Within r²SCAN, Hf2V3W (No. 166) is found to have a 5d-projected electron count per Hf site in the occupied bands of 3.1, an occupied Hf 5d band centre relative to EF of -1.30 eV, a 3d-projected electron count per V site in the occupied bands of 3.9, an occupied V 3d band centre relative to EF of -1.13 eV, a 5d-projected electron count per W site in the occupied bands of 5.3 and an occupied W 5d band centre relative to EF of -1.82 eV.

Ca3Pd4 (No. 148) was studied in r²SCAN, where its 4d-projected electron count per Pd site in the occupied bands equals 9.7 and its occupied Pd 4d band centre relative to EF equals -2.51 eV.

Within r²SCAN, Ni2TiIn (No. 225) is found to have a 3d-projected electron count per Ni site in the occupied bands of 8.9, an occupied Ni 3d band centre relative to EF of -2.09 eV, a 3d-projected electron count per Ti site in the occupied bands of 2.9, an occupied Ti 3d band centre relative to EF of -2.26 eV, a 5s-projected electron count per In site in the occupied bands of 1.2 and an occupied In 5s band centre relative to EF of -6.97 eV.

Within r²SCAN, Sc2MnFe2 (Pmmn) is found to have a 3d-projected electron count per Sc site in the occupied bands of 1.9, an occupied Sc 3d band centre relative to EF of -1.67 eV, a 3d-projected electron count per Mn site in the occupied bands of 5.7, an occupied Mn 3d band centre relative to EF of -2.72 eV, a 3d-projected electron count per Fe site in the occupied bands of 6.8 and an occupied Fe 3d band centre relative to EF of -2.24 eV.

Within r²SCAN, La4Ni3Ge (Pmm2) is found to have a 4s-projected electron count per Ge site in the occupied bands of 1.3, an occupied Ge 4s band centre relative to EF of -8.43 eV, a 4p-projected electron count per Ge site in the occupied bands of 3.0 and an occupied Ge 4p band centre relative to EF of -2.27 eV.

KNaCeF6 (No. 147) was studied in r²SCAN, where its 3p-projected electron count per K site in the occupied bands equals 6.0, its occupied K 3p band center relative to the valence band maximum equals -8.86 eV, its 5d-projected electron count per Ce site in the occupied bands equals 1.2, its occupied Ce 5d band center relative to the valence band maximum equals -2.20 eV, its 4f-projected electron count per Ce site in the occupied bands equals 0.7 and its occupied Ce 4f band center relative to the valence band maximum equals -1.15 eV.

Ba2SiPo2S2 (No. 11) was studied in r2SCAN+rVV10, where its 5p-projected electron count per Ba site in the occupied bands equals 6.0, its occupied Ba 5p band center relative to the valence band maximum equals -13.14 eV, its 3p-projected electron count per Si site in the occupied bands equals 2.4, its 6p-projected electron count per Po site in the occupied bands equals 4.8, its occupied Po 6p band center relative to the valence band maximum equals -1.65 eV and its 3p-projected electron count per S site in the occupied bands equals 5.0.

Within r²SCAN, Ti3Sn (No. 139) is found to have a 3d-projected electron count per Ti site in the occupied bands of 2.9, an occupied Ti 3d band centre relative to EF of -1.37 eV, a 5s-projected electron count per Sn site in the occupied bands of 1.4, an occupied Sn 5s band centre relative to EF of -8.41 eV, a 5p-projected electron count per Sn site in the occupied bands of 3.3 and an occupied Sn 5p band centre relative to EF of -3.24 eV.

YRh2Sn (No. 194) was studied in r²SCAN, where its 4d-projected electron count per Y site in the occupied bands equals 1.9, its occupied Y 4d band centre relative to EF equals -2.44 eV, its 4d-projected electron count per Rh site in the occupied bands equals 8.5, its occupied Rh 4d band centre relative to EF equals -2.19 eV, its 5s-projected electron count per Sn site in the occupied bands equals 1.3 and its occupied Sn 5s band centre relative to EF equals -8.13 eV.

Within r2SCAN+U, Sr2NbWO6 (Fm-3m) is found to have a 4d-projected electron count per Nb site in the occupied bands of 2.7, an occupied Nb 4d band center relative to the valence band maximum of -6.34 eV, a 5d-projected electron count per W site in the occupied bands of 3.9, an occupied W 5d band center relative to the valence band maximum of -4.00 eV, a 2p-projected electron count per O site in the occupied bands of 5.1 and an occupied O 2p band center relative to the valence band maximum of -5.25 eV.

Co3Zn5 (No. 69) was studied in r²SCAN, where its 3d-projected electron count per Co site in the occupied bands equals 8.0, its occupied Co 3d band centre relative to EF equals -2.40 eV, its 3d-projected electron count per Zn site in the occupied bands equals 10 and its occupied Zn 3d band centre relative to EF equals -7.85 eV.

Hf3Cu4Si6 (No. 139) was studied in r²SCAN, where its 5d-projected electron count per Hf site in the occupied bands equals 3.4, its occupied Hf 5d band centre relative to EF equals -2.94 eV, its 3d-projected electron count per Cu site in the occupied bands equals 9.7, its occupied Cu 3d band centre relative to EF equals -4.19 eV, its 3p-projected electron count per Si site in the occupied bands equals 3.0 and its occupied Si 3p band centre relative to EF equals -4.00 eV.

Within r²SCAN, ThSi2-type GdSi2 is found to have a 5d-projected electron count per Gd site in the occupied bands of 2.3, an occupied Gd 5d band centre relative to EF of -3.08 eV, a 4f-projected electron count per Gd site in the occupied bands of 7.1, an occupied Gd 4f band centre relative to EF of -5.47 eV, a 3p-projected electron count per Si site in the occupied bands of 2.8 and an occupied Si 3p band centre relative to EF of -4.38 eV.

Sc4GaPSe2 (No. 10) was studied in r²SCAN, where its 3d-projected electron count per Sc site in the occupied bands equals 1.8, its occupied Sc 3d band centre relative to EF equals -2.60 eV, its 4s-projected electron count per Ga site in the occupied bands equals 1.3, its occupied Ga 4s band centre relative to EF equals -6.18 eV, its 4p-projected electron count per Ga site in the occupied bands equals 2.6 and its occupied Ga 4p band centre relative to EF equals -1.39 eV.

Within r2SCAN+rVV10, C24H28Nd2O26 (No. 2) is found to have a 5d-projected electron count per Nd site in the occupied bands of 1.1, an occupied Nd 5d band center relative to the valence band maximum of -5.30 eV, a 1s-projected electron count per H site in the occupied bands of 0.4, an occupied H 1s band center relative to the valence band maximum of -7.98 eV, a 2p-projected electron count per C site in the occupied bands of 2.3 and an occupied C 2p band center relative to the valence band maximum of -5.83 eV.

Within r2SCAN+U, PbCuNiF6 (No. 15) is found to have a 3d-projected electron count per Ni site in the occupied bands of 8.1, an occupied Ni 3d band center relative to the valence band maximum of -2.01 eV, a 2p-projected electron count per F site in the occupied bands of 5.7 and an occupied F 2p band center relative to the valence band maximum of -3.38 eV.

Ra3CeSe7 (No. 44) was studied in r2SCAN+rVV10, where its 5d-projected electron count per Ce site in the occupied bands equals 2.1, its 4f-projected electron count per Ce site in the occupied bands equals 1.1, its occupied Ce 4f band center relative to the valence band maximum equals -0.65 eV, its 4p-projected electron count per Se site in the occupied bands equals 4.8 and its occupied Se 4p band center relative to the valence band maximum equals -1.68 eV.

V4Cr3Ir (P4/mmm) was studied in r²SCAN, where its 3d-projected electron count per V site in the occupied bands equals 3.9, its occupied V 3d band centre relative to EF equals -1.97 eV, its 3d-projected electron count per Cr site in the occupied bands equals 5.2, its occupied Cr 3d band centre relative to EF equals -1.84 eV, its 5d-projected electron count per Ir site in the occupied bands equals 7.8 and its occupied Ir 5d band centre relative to EF equals -4.23 eV.

Within r²SCAN, Ca4PdAg2 (No. 166) is found to have a 4d-projected electron count per Pd site in the occupied bands of 9.7, an occupied Pd 4d band centre relative to EF of -2.81 eV, a 4d-projected electron count per Ag site in the occupied bands of 9.9 and an occupied Ag 4d band centre relative to EF of -5.27 eV.

Within r²SCAN, Pt2GeSi (No. 26) is found to have a 3p-projected electron count per Si site in the occupied bands of 2.7 and an occupied Si 3p band centre relative to EF of -5.02 eV.

Rb3AgPb2F9 (No. 164) was studied in r²SCAN, where its 4p-projected electron count per Rb site in the occupied bands equals 6.0, its occupied Rb 4p band centre relative to EF equals -10.42 eV, its 4d-projected electron count per Ag site in the occupied bands equals 9.6, its occupied Ag 4d band centre relative to EF equals -2.16 eV, its 6s-projected electron count per Pb site in the occupied bands equals 1.7 and its occupied Pb 6s band centre relative to EF equals -5.57 eV.

CaNiAs (No. 194) was studied in r²SCAN, where its 3d-projected electron count per Ni site in the occupied bands equals 9.0, its occupied Ni 3d band centre relative to EF equals -1.56 eV, its 4s-projected electron count per As site in the occupied bands equals 1.7, its occupied As 4s band centre relative to EF equals -11.20 eV, its 4p-projected electron count per As site in the occupied bands equals 4.4 and its occupied As 4p band centre relative to EF equals -3.21 eV.

GaSeBr7 (Pc) was studied in r2SCAN+rVV10, where its 4s-projected electron count per Ga site in the occupied bands equals 1.0, its occupied Ga 4s band center relative to the valence band maximum equals -7.00 eV, its 4p-projected electron count per Ga site in the occupied bands equals 1.6, its 4p-projected electron count per Se site in the occupied bands equals 3.3, its 4p-projected electron count per Br site in the occupied bands equals 5.2 and its occupied Br 4p band center relative to the valence band maximum equals -1.40 eV.

Within r²SCAN, Ba2SrAg3O6 (No. 123) is found to have a 4d-projected electron count per Ag site in the occupied bands of 9.3, an occupied Ag 4d band centre relative to EF of -3.79 eV, a 5p-projected electron count per Ba site in the occupied bands of 5.9, an occupied Ba 5p band centre relative to EF of -11.41 eV, a 2p-projected electron count per O site in the occupied bands of 5.2 and an occupied O 2p band centre relative to EF of -2.14 eV.

Within r²SCAN, MnPd5Sn (P4/mmm) is found to have a 3d-projected electron count per Mn site in the occupied bands of 5.4, an occupied Mn 3d band centre relative to EF of -2.91 eV, a 4d-projected electron count per Pd site in the occupied bands of 9.4, an occupied Pd 4d band centre relative to EF of -2.63 eV, a 5s-projected electron count per Sn site in the occupied bands of 1.4 and an occupied Sn 5s band centre relative to EF of -7.78 eV.

Sc8As4PS3 (No. 166) was studied in r²SCAN, where its 3d-projected electron count per Sc site in the occupied bands equals 1.8, its occupied Sc 3d band centre relative to EF equals -3.39 eV, its 4s-projected electron count per As site in the occupied bands equals 1.6, its occupied As 4s band centre relative to EF equals -11.49 eV, its 4p-projected electron count per As site in the occupied bands equals 4.1 and its occupied As 4p band centre relative to EF equals -3.32 eV.

Within r²SCAN, YScZn4 (No. 71) is found to have a 4d-projected electron count per Y site in the occupied bands of 2.8, an occupied Y 4d band centre relative to EF of -1.98 eV, a 3d-projected electron count per Sc site in the occupied bands of 2.1, an occupied Sc 3d band centre relative to EF of -1.51 eV, a 3d-projected electron count per Zn site in the occupied bands of 9.9 and an occupied Zn 3d band centre relative to EF of -7.26 eV.

Within r²SCAN, Sr2Ni3CuGe2 (No. 156) is found to have a 4p-projected electron count per Ge site in the occupied bands of 3.6 and an occupied Ge 4p band centre relative to EF of -3.34 eV.

Ag3Br2Cl3 (Cm) was studied in r2SCAN+rVV10, where its 4d-projected electron count per Ag site in the occupied bands equals 9.7, its occupied Ag 4d band center relative to the valence band maximum equals -3.04 eV, its 4p-projected electron count per Br site in the occupied bands equals 5.4, its occupied Br 4p band center relative to the valence band maximum equals -2.33 eV, its 3p-projected electron count per Cl site in the occupied bands equals 5.5 and its occupied Cl 3p band center relative to the valence band maximum equals -2.83 eV.

Ag2Au2Sn (P4/mbm) was studied in r²SCAN, where its 5p-projected electron count per Sn site in the occupied bands equals 2.8 and its occupied Sn 5p band centre relative to EF equals -3.36 eV.

Zr3Co2RhGa3 (No. 189) was studied in r²SCAN, where its 4s-projected electron count per Ga site in the occupied bands equals 1.1, its occupied Ga 4s band centre relative to EF equals -6.97 eV, its 4p-projected electron count per Ga site in the occupied bands equals 2.3 and its occupied Ga 4p band centre relative to EF equals -2.83 eV.

Nb5B2As (I4/mcm) was studied in r²SCAN, where its 4p-projected electron count per As site in the occupied bands equals 3.5 and its occupied As 4p band centre relative to EF equals -4.94 eV.